When C6H6 adsorbed on pristine (100) surface of TiN (simulation cell cross-section 1.16 nm²) is calculated with r2SCAN+rVV10, the shortest distance from the molecule's C to the surface's Ti is 3.13 Å and the net Bader charge of the adsorbed molecule is -0.06 e.
We ran r2SCAN+rVV10 on Mo(C6H6)2 adsorbed on bare C54-TiSi2(001) (1.57 nm² cell) (remark: a lower, reacted state exists; the slab has a lower form) and found that its shortest distance from the molecule's C to the surface's Ti is 2.67 Å and its net Bader charge of the adsorbed molecule is 0.00 e.